Within r2SCAN+rVV10, the reaction O-H* + O-B(NMe2)2* → (O)2B(NMe2)* + HNMe2 (later ligand exchange; following O-H* + B(NMe2)3 → O-B(NMe2)2* + HNMe2; the grafted B is bonded to one O of the surface) on amorphous SiO2 with 4.1 OH per nm² (1.45 nm² cell) (remark: not checked against measurements; one patch of a glass that a learned potential made) is found to have a reaction energy (to the separated products) of 0.27 eV, a reaction energy (to the separated products, at the best site found) of 0.18 eV, a reaction energy (to the adsorbed products, before desorption) of -0.30 eV and a desorption energy of the gaseous product of 0.57 eV. CH$_2$CH$_2$CO(a) → CHCH$_2$CO(a) + H(a) on the Ir(100) facet was studied in rev-vdW-DF2 (remark: not checked against measurements), where its reaction energy (each species adsorbed separately) equals -0.24 eV. the reaction Rh(acac)(cod)* → Rh(cyclo[CCH2CH2CHCHCH2CH2CH])(acac)* + H* on Rh(100) (acac: acetylacetonate, cod: 1,5-cyclooctadiene) was studied in rev-vdW-DF2 (remark: this method puts whole depositions too far uphill), where its reaction energy (each species adsorbed separately) equals -0.65 eV.